Computed values

C5H3ClCuN2O2 (Pbcm) by r2SCAN+rVV10 shifted to the HSE06 gap → direct absorption onset at α = 1 μm⁻¹ 3.07 eV, calculated energy difference ΔE (absorption onset minus band gap) 0.13 eV, direct absorption onset at α = 10 μm⁻¹ 4.06 eV, α_dir(589 nm) 0.00 per μm, ideal PCE at 0.5 μm absorber thickness (direct transitions only) 3.7 %
BaMg2(PO4)2 (P-3) by r2SCAN shifted to the HSE06 gap → direct absorption onset at α = 1 μm⁻¹ 7.53 eV, calculated energy difference ΔE (absorption onset minus band gap) 0.89 eV, direct absorption onset at α = 10 μm⁻¹ 8.38 eV, α_dir(589 nm) 0.00 per μm, ideal PCE at 0.5 μm absorber thickness (direct transitions only) 0.0 %
calcium zinc vanadium fluoride (CaZnVF6) (P-31c) by r2SCAN+U shifted to the HSE06 gap → direct absorption onset at α = 1 μm⁻¹ 6.22 eV, calculated energy difference ΔE (absorption onset minus band gap) 3.14 eV, direct absorption onset at α = 10 μm⁻¹ 8.83 eV, α_dir(589 nm) 0.00 per μm, ideal PCE at 0.5 μm absorber thickness (direct transitions only) 0.2 %
C16H14CaO8 (C2/c) by r2SCAN+rVV10 shifted to the HSE06 gap → direct absorption onset at α = 1 μm⁻¹ 4.17 eV, calculated energy difference ΔE (absorption onset minus band gap) 0.07 eV, direct absorption onset at α = 10 μm⁻¹ 4.25 eV, α_dir(589 nm) 0.00 per μm, ideal PCE at 0.5 μm absorber thickness (direct transitions only) 0.0 %